r²SCAN+rVV10 gives SrAuN (Pnma) a calculated band gap of 0.80 eV.
r²SCAN+rVV10 predicts that NaLi2Al3F12 (C2/c) has a lowest optical vibration at Γ of 13 cm⁻¹ and a highest vibration at Γ, with the longitudinal shift of 771 cm⁻¹.
Boltzmann equation in PET-MAD, on a structure that the potential relaxed and DFT didn't predicts that delafossite CuCoO2 (temperature: 300, grain: 20) has a share of the lattice thermal conductivity that is tunnelling between modes at 300 K by the Boltzmann equation in a learned potential of 0.0 %, a share of the heat-carrying phonons' scattering that is by four-phonon collisions at 300 K by the Boltzmann equation in a learned potential of 11 %, a free path beyond which half of the heat is carried at 300 K by the Boltzmann equation in a learned potential of 135.8 nm and a mean lattice thermal conductivity in grains of 20 nm at 300 K by the Boltzmann equation in a learned potential of 18.38 W/(m K).
a learned potential, harmonic, on a structure that the potential relaxed and DFT didn't predicts that B6N5H2F5 (P3) has a lowest optical phonon at Γ (negative if imaginary) by a learned potential of -270 cm⁻¹, a highest phonon at Γ without the LO shift by a learned potential of 3493 cm⁻¹, a lowest phonon among the waves that double the cell (negative if imaginary) by a learned potential of -271 cm⁻¹, a most imaginary phonon (negative, or 0 if there is none) by a learned potential of -271 cm⁻¹ and a top of the phonon spectrum by a learned potential of 3498 cm⁻¹.
DFT-HSE06 predicts that Cs2Na2ZrTe4 (C222) has a calculated least direct gap of 2.51 eV.
DFT-HSE06 gives SrGa2P2 (P6_3/mmc) a calculated band gap of 0.65 eV.
DFT-r2SCAN predicts that NaSrHg2 (P4/nmm) has a density of 7.48 g/cm³, an energy above competing phases of 23 meV/atom, a cohesive energy of 1.35 eV/atom and a states at Fermi level of 0.63 per eV per atom.
r²SCAN+rVV10 gives KCo2Sb2 (I4/mmm) a volume of 23.4 Å³/atom.
DFT-r2SCAN predicts that ZrNiAl5 (P4/mmm) has a volume of 16.1 Å³/atom.
r²SCAN+rVV10 gives YSiCl (P-3m1) a magnetic moment of 0.00 μB/atom.
DFT-PBE predicts that LuBN (Cmcm) (wavelength: 633, thickness: 10) has a yellowness b* of -8, a chroma C* of 10, a share of sunlight that a flat surface absorbs of 56 %, a share of daylight that a film 10 nm thick passes of 67 % and a width of the hyperbolic range of photon energy of 0.42 eV.
DFT-PBEsol predicts that Ti2Rh6B (Fm-3m) has a resistivity at 300 K of 16.0 μΩ cm.
DFT-r2SCAN gives cubic inverse perovskite Ca3GeO a formation energy of -1.74 eV/atom.
DFT-HSE06 gives Ba3O(OH)4 (P-3m1) a calculated band gap of 4.47 eV.
r²SCAN+D4 predicts that metaarsenous acid (Pca2_1) has a volume of 13.6 Å³/atom.
r²SCAN, for the best-conducting or the mean polarisation gives Li2Sn3 (P4/mmm) an energy of the lowest plasmon for the best-conducting or the mean polarisation of 13.34 eV.